DFT results

| crystal | space group | system | method | remark | surface energy γ [J/m²] | observed |
|---|---|---|---|---|---|---|
| CsCl-type RhAl | - | (110) facet, 10.6 Å thick film | optB88-vdW | doubtful: it includes the strain energy of another functional's geometry | 1.90 | - |
| L12 CuNi₃ | - | (111) facet, 4.0 Å thick film | DFT-PBE | doubtful: it includes the strain energy of another functional's geometry | 1.71 | - |
| theta-TaN | - | (112̄0) facet, 8.8 Å thick film | DFT-PBEsol | - | 3.48 | - |
| ordered Mg₀.₅Zn₀.₅O | #166 | (112̄0) facet, 8.9 Å thick film | PBEsol+D3(BJ) | doubtful: it includes the strain energy of another functional's geometry | 2.42 | - |
| GaP | - | (110) facet, 5.8 Å thick film | PBE+D4 | - | 1.14 | surface energy 0.94 J/m² ((110) face, fracture energy, fracture experiments) |
| Cu | - | (111) facet, 16.5 Å thick film | EAM (force field) | - | 1.18 | Cu (Fm-3m): mean surface energy 1.65 J/m² (solid-vapor) |
| Sr₂Cu₆P₅ | #139 | (101) facet, 8.1 Å thick film | r²SCAN+D4+SOC | doubtful: it includes the strain energy of another functional's geometry | 1.09 | - |
| Ag₂NiSn | #129 | (100) facet, 4.2 Å thick film | DFT-PBEsol | - | 1.10 | - |
| clausthalite (PbSe) | - | (110) facet, 13.2 Å thick film | PET-OMAD-S (machine-learned potential) | - | 0.37 | - |
| La₃Sn₇ | #65 | (100) facet, 6.8 Å thick film | PW91 | doubtful: it includes the strain energy of another functional's geometry | 0.75 | - |
| TiSiC₂ | #156 | (112̄0) facet, 6.5 Å thick film | DFT-PBEsol | - | 2.09 | - |
| Li | #229 | (110) facet, 7.3 Å thick film | MEAM (force field) | - | 0.38 | - |
| ZrTi5N6 | C2/m | (010) surface, 4.6 Å film | r²SCAN+rVV10 | doubtful: it includes the strain energy of another functional's geometry | 3.41 | - |
| TiVSi₄ | #38 | (010) facet, 7.0 Å thick film | DFT-PBE | - | 1.76 | - |
| GeTiO₄ | #65 | (100) facet, 6.4 Å thick film | DFT (LDA) | doubtful: it includes the strain energy of another functional's geometry | 0.69 | - |
| TiMo₂ | #11 | (010) facet, 11.0 Å thick film | DFT-PBE | doubtful: it includes the strain energy of another functional's geometry | 2.55 | - |
| Ba₃ZnP₂S | #123 | (110) facet, 6.6 Å thick film | DFT-PBEsol | doubtful: it includes the strain energy of another functional's geometry | 0.42 | - |
| Y2CH2 | P-3m1 | (11-20) surface, 5.4 Å film | revPBE | doubtful: it includes the strain energy of another functional's geometry | 1.57 | - |
| ordered HgS₀.₂Te₀.₈ | #44 | (100) facet, 4.5 Å thick film | DFT-PBEsol | - | 0.14 | - |
| orthorhombic BaCl₂ | - | (010) facet, 9.4 Å thick film | PET-OMAD-S (machine-learned potential) | - | 0.27 | - |
| face-centered cubic Ru | - | (111) facet, 17.6 Å thick film | DFT-PBE | - | 2.32 | - |
| FeTi₂S₄ | #12 | (001) facet, 5.1 Å thick film | AM05 | doubtful: it includes the strain energy of another functional's geometry | 1.58 | - |
| Co₂PtAl | #47 | (110) facet, 6.4 Å thick film | PET-OMat-S (machine-learned potential) | - | 1.48 | - |
| Zn₃S₂Se | #156 | (112̄0) facet, 3.9 Å thick film | DFT-PBEsol | - | 0.39 | - |